ZrNbAlC (P-3m1), Sn substituting for Al, 1 in 8 by PBEsol => density of states within about 0.4 eV of the Fermi level 0.373 states/eV per atom
Nb2Ti2CN3 (1 1 0) (P4/mmm), 4.3 Å film by r2SCAN+D3(BJ) => surface energy 1.88 J/m²
BaH4O2Br2 (C2/c) by HSE06 => computed widest gap near the Fermi level 5.670 eV, computed gap between filled and empty levels 5.670 eV
Hg3BeTe4 (P-43m), v_Be^{×} center, 32-atom cell, from the pure elements by PBEsol (remark: doubtful) => defect formation energy 1.17 eV
Na2MnSnO4 (P2/m), neutral Mn vacancy, 32-atom cell by PBEsol+DMFT => largest lasting moment of a d shell in the paramagnet 4.814 μB, largest instantaneous moment of a d shell 4.832 μB
Zn2SiGeP4 (I-4) by MACE-MPA-0 (machine-learned potential) => bulk modulus 84 GPa
hexagonal LiO, Cu_Li center (site 2 of 2), 6.25% Cu by r2SCAN+rVV10 (remark: doubtful) => net spin moment of the cell 2 μB
AuTa8 (1 1 0) (I4/mmm), 13.6 Å film by HSE06 (remark: doubtful: it includes the strain energy of another functional's geometry) => surface energy 3.11 J/m²
CsRb3Pt2Bi4 (Amm2) by PBEsol => energy of formation -0.33 eV per atom
SrMgZn (P4/nmm), (100) surface, 9.0 Å film by HSE06 (remark: doubtful) => density of states within about 0.2 eV of the Fermi level 0.653 states/eV per atom
Rh2O3(II), (1 0 0) facet, 10.8 Å film by r²SCAN => ionization potential 4.82 eV
Sn2S3, Sb_S center (2-fold site) in a sheet, 1 in 18 by r²SCAN (remark: doubtful) => work function 4.98 eV
Ag2Ba2S2Se (0 0 1) (C2/m), 17.8 Å film by rev-vdW-DF2 (remark: doubtful: it includes the strain energy of another functional's geometry) => surface energy 0.42 J/m²
RuSc6P2 (P31m), Ti_Sc center (11-fold site), 1 in 18 by PET-OMat-S (machine-learned potential) => substitution energy 0.60 eV
Pd5V (Cmmm) by PBEsol => bulk modulus 210 GPa
Rh5CrMg2B2 (P4/mbm) by r²SCAN (remark: not the ground state) => density of states within about 0.4 eV of the Fermi level 0.458 states/eV per atom, spin polarisation near the Fermi level 38.24 %, largest spin moment on one atom 2.830 μB